First-principles data

LaCd2ZnP3 (space group Cmcm), temperature: 300
functional: Boltzmann equation in r2SCAN+rVV10
isotropic average of the lattice thermal conductivity tensor at 300 K (Boltzmann transport, r2SCAN meta-GGA): 5.23 W/m·K
lowest directional κ$_{L}$ at 300 K (r2SCAN+vdW): 1.55 W/m·K
r2SCAN+rVV10 anisotropy ratio (max/min) of the lattice thermal conductivity at 300 K: 4.7
mean relative phonon linewidth at 300 K (dispersion-corrected r2SCAN): 2.3 %
proportion of κ$_{L}$ due to wave-like phonon tunnelling at 300 K (Boltzmann equation, r2SCAN): 2.37 %

Li$_{2}$LaScCd$_{2}$Sb$_{4}$ (space group P$\bar{3}$m1), temperature: 300, bands: hse06
functional: Boltzmann transport with scattering in proportion to the density of states (r2SCAN's bands fitted to HSE06's, with spin-orbit coupling)
Seebeck coefficient α (no doping, 300 K, 1/τ ∝ DOS): 213 uV/K